Simulation summary

At the rev-vdW-DF2//r2SCAN+rVV10 level, the reaction [S]* + Ru(EtCp)2 → EtCp* + [S]Ru(EtCp) (Ru(EtCp)2 = bis(ethylcyclopentadienyl)ruthenium) at a full inhibitor layer of benzenethiol (bound by PhSH → C6H5* + S* + ½ H2; 1.9 per nm²) on clean ruthenium (0001) surface (surface cell area 1.57 nm²) (remark: not checked against measurements; the separated products may be too high) shows a reaction energy (from the separated reactants to the separated products) of 4.59 eV. At the r2SCAN+rVV10//rev-vdW-DF2 level, the surface reaction between Zn(C2H5)2* and MoO2F2* giving Zn(C2H5)2F* and MoO2F* on molybdenum (110) (remark: this method puts whole depositions too far uphill; a bond is so stretched that an adsorbate may be little more than its pieces) shows a reaction energy (each species adsorbed separately) of -0.14 eV.